DFT results

r2SCAN meta-GGA predicts that Ag hopping between interstitial positions in BN (zinc-blende, q = +1) (remark: this method missed its lab check) has a barrier to long-range migration in 3D of 1.63 eV.